Simulation summary

Formula  System  Method  Remark  Result
H-Si(111) surface with each top Si atom singly terminated  etch step (*Si)SiBr3 + HCl(g) → *SiH + SiBr3Cl(g) (HCl breaking the last Si-Si back bond), 1.15 nm² cell  RPBE//r2SCAN+rVV10  not checked against measurements  adsorption energy ΔE_ads of the unreacted species (more negative = more strongly bound) 0.04 eV; ΔE (separated reactants → separated products) -1.01 eV; relative energy of the adsorbed product state (separated reactants = 0) -0.92 eV; energy required to desorb the volatile reaction product -0.10 eV
Ge(100)-2×1 with the dangling bond of every dimer atom saturated by one H  etch step (*Ge)2(*GeH)GeF + HF(g) → (*Ge)2GeF2 + *GeH2 (HF breaking the Ge-Ge dimer bond), 1.28 nm² cell  rev-vdW-DF2//r2SCAN+rVV10  not checked against measurements  adsorption energy ΔE_ads of the unreacted species (more negative = more strongly bound) -0.44 eV; product energy minus the sum of the isolated reactant energies -0.54 eV
OH-terminated α-cristobalite SiO2(101), 4.9 single SiOH/nm²  reaction O-H* + Hf(OiPr)4 → O-Hf(OiPr)3* + iPrOH (first ligand exchange), 1.63 nm² cell  rev-vdW-DF2//r2SCAN+rVV10  not checked against measurements  E_ads of the unreacted molecule (negative = bound) -1.43 eV; ΔE_rxn from the separated reactants to the separated products -1.20 eV; energy change from separated reactants to products still adsorbed on the surface -1.97 eV; E_des (product) 0.76 eV
Si0.5Ge0.5(100)-(2×1) slab with every dimer atom bonded to a single Cl  etch step (*Si)SiCl3 + H(g) → *Si• + SiHCl3(g) (H• breaking the last Si-Si back bond; once the site has reacted with 2 Cl2), 1.22 nm² cell  RPBE//r2SCAN+rVV10  not checked against measurements; includes the strain of a crowded layer; one random arrangement of the alloy  adsorption energy E_ads prior to reaction, with negative values for exothermic adsorption 0.07 eV